Calculated properties

When the reaction Mo(PhEt)* + O* → Mo(cyclo[C(CHCH3)CHCHCHCHCH])* + OH* on Mo(110) (PhEt: ethylbenzene) is calculated with rev-vdW-DF2 (remark: this method missed its lab check), the activation energy E$_{a}$ (reference: reactants adsorbed separately) is 1.24 eV. When the reaction IrCl(CO)3* + AlH2* → Ir(CO)3* + AlH2Cl* on Ir(111) is calculated with rev-vdW-DF2 (remark: this method missed its lab check; a bond is so stretched that an adsorbate may be little more than its pieces), the activation energy E$_{a}$ (reference: reactants adsorbed separately) is 0.29 eV. We ran r²SCAN+rVV10//rev-vdW-DF2 on the reaction NH$_{3}$* + O* → NH$_{2}$* + OH* on Ru(0001) precovered with 5.9 O per nm² (1.02 nm² of surface per periodic cell) (remark: the same calculation in rev-vdW-DF2 missed its lab check on clean surfaces' barriers) and found that its activation energy E$_{a}$ (reference: reactants adsorbed separately) is 1.27 eV, its reverse activation barrier from the separately adsorbed products is 0.28 eV and its TS energy shift, covered minus clean surface, gas-referenced is 0.40 eV. We ran r²SCAN+rVV10//rev-vdW-DF2 on the reaction CH2NC(CH3)NC* + O* → CHNC(CH3)NC* + OH* on Rh(111) (remark: the same calculation in rev-vdW-DF2 missed its lab check; the slab's lower magnetic state isn't used) and found that its activation energy E$_{a}$ (reference: reactants adsorbed separately) is 1.12 eV.